Simulation summary

crystal, space group, system, method, remark, result
Pb3GeS4, P4/mmm, -, HSE, -, calculated band gap 0.69 eV
tetragonal HfSe2, I-42d, -, GGA-PBE, doubtful, electron effective mass 1.17 m₀
trigonal CdMg2N2, P-3m1, -, HSE, -, calculated band gap 1.25 eV
cubic Na2CuScF6, Fm-3m, -, r²SCAN, -, calculated Eg (direct) 0.455 eV
HfSnO4, P-4m2, on the lattice of HfTiO4, GGA-PBEsol, -, calculated Eg (direct) 2.494 eV
tetragonal BaCaSn2O6, P4/mmm, -, GGA-PBEsol, -, mean atomic volume 13.6 A^3/atom
orthorhombic SnPb2S3, Immm, +3% (001) biaxial strain, WC, -, mean atomic volume 25.9 A^3/atom
AlB2-type VB2, -, -, GGA-PBEsol, -, elastic stiffness constant C13 133.3 GPa; elastic stiffness constant C33 511.0 GPa; elastic stiffness constant C44 243.1 GPa; Poisson's ratio (Hill) 0.166; isotropic aggregate VP 11.07 km/s; polycrystalline shear wave velocity 7.008 km/s
hexagonal VCoSi, P-62m, -, PET-OMat-S (machine-learned potential), without LO-TO splitting, maximum zone-center phonon frequency (no LO-TO splitting) 454 cm-1
GaInBN3, P3m1, -, HSE, -, calculated band gap 1.81 eV
monoclinic Sn2Pt2S7Se, Cm, +1.5% uniaxial deformation along [100], r2SCAN+rVV10, -, electron effective mass 0.54 m₀
hexagonal NbWSe4, P-6m2, -3.6% (0001) biaxial strain, PBE+D3(BJ), -, lowest zone-center optical phonon frequency (negative if imaginary) 28.63 cm-1